Computed values

## amorphous Al2O3 with 7.2 OH per nm², reaction O-[C3H9Si]* + Ru(EtCp)2 → O-Ru(EtCp)* + [C3H9Si]EtCp (Ru(EtCp)2 = bis(ethylcyclopentadienyl)ruthenium) at a full inhibitor layer of (dimethylamino)trimethylsilane (bound by SiMe3(NMe2) + H* → SiC3H9* + C2H7N; 2.7 per nm²), 1.11 nm² cell, gas at 10 Pa
transition-state theory on r2SCAN+rVV10 results
remark: not checked against measurements; a higher saddle may lie on the way; from a constrained structure, not a true saddle; one patch of a glass that a learned potential made; the slab has a lower form; with estimated vibrations
log₁₀ of the Arrhenius prefactor for the surface reaction starting from the adsorbed state, in s⁻¹, at 250 °C: 11.9
log10 of the surface reaction rate constant relative to the adsorbed state, k in s⁻¹, T = 250 °C: -28.4

## the gas-phase reaction Zr(MeCp)(NH2)3 → Zr(MeCp)(NH2)2 + NH2
a collision-limit estimate on r2SCAN-D4//PBE0-D3(BJ) results
remark: not checked against measurements
log10 of the upper-bound first-order rate constant (s⁻¹) in the high-pressure limit at 200 °C: -23.0
log10 of the upper-bound first-order rate constant (s⁻¹) in the high-pressure limit at 300 °C: -15.7
log10 of the upper-bound first-order rate constant (s⁻¹) in the high-pressure limit at 400 °C: -10.7

## an isolated pair of neutral Be and Zr atoms, lowest electronic state found, relative to the separate atoms
scalar-relativistic ωB97M-V results
remark: not checked against measurements
interaction energy ΔE$_{int}$ at 0.35 Å: 995.5 eV
interaction energy ΔE$_{int}$ at 0.4 Å: 708.9 eV
interaction energy ΔE$_{int}$ at 0.45 Å: 514.5 eV
interaction energy ΔE$_{int}$ at 0.5 Å: 381.4 eV
interaction energy ΔE$_{int}$ at 0.6 Å: 222.7 eV
interaction energy ΔE$_{int}$ at 0.7 Å: 137.7 eV

## GaN(0001) 2×2 (N adatoms, H-covered), reaction Mg(C5H5)2(g) + H* → MgC5H5* + C5H6(g) (exchange with a surface group; the molecule's C atom bonds to the surface group's H atom, and the rest of the molecule stays on the surface) at a surface N adatom, 1.05 nm² slab cell
r2SCAN+rVV10 results
remark: not checked against measurements; the saddle covers only part of the step
activation barrier relative to the adsorbed state: 1.61 eV
transition-state energy relative to the separated reactants: 0.59 eV
reverse barrier (from the adsorbed state): 0.68 eV
overall reaction barrier, maximum energy rise from any state to a subsequent state, including product desorption: 1.74 eV

## dissociation of adsorbed MoN(CO)2 into adsorbed Mo(CO)2 and N on Mo/N-terminated β-Mo2N(001)
rev-vdW-DF2 results
remark: the barrier may be far too high, as the path may not begin at the reactant's lowest pose
Mo-N bond length in the transition state (breaking bond): 2.78 Å
absolute value of the transition-state imaginary frequency, frozen slab: 87 cm^-1
net atomic Bader charges summed over the adsorbate in the transition state: -2.09 e
zero-point energy correction to the forward activation energy: -0.04 eV

## amorphous Ga-Zn oxide (Ga:Zn = 5:1), O atom (bonded to 3 Ga; 3.38 Å from the defect) at interstitial H (charge +1; as a hydroxyl; nearest metals Ga at 2.4 Å, Zn at 2.4 Å, Ga at 2.6 Å, Ga at 3.1 Å and Ga at 3.2 Å)
HSE06 on r2SCAN geometries results
remark: such values missed their lab check; a learned potential made the glass
C_Q(¹⁷O): 5.92 MHz

## gas-phase silylation Rh(cod)Cp + SiH4 → Rh(SiH3)(cod) + CpH, cod: 1,5-cyclooctadiene
ωB97X-D3(BJ) results
first reactant's reacting Rh–C bond length: 2.22 Å
MBO(Rh–C) for the reacting bond in the first reactant: 1.81
Hirshfeld partial charge on the Rh atom of the first reactant: 0.35 e
length of the reacting H–Si bond in the second reactant: 1.48 Å
MBO of the reacting H–Si bond in reactant 2: 0.96

## Mo interstitial inside the layer of free-standing monolayer 2H-WSe$_2$
rev-vdW-DF2 results
remark: the same atoms are lower as another defect; not checked against measurements
binding energy of the free neutral atom to the sheet (positive if bound): 1.65 eV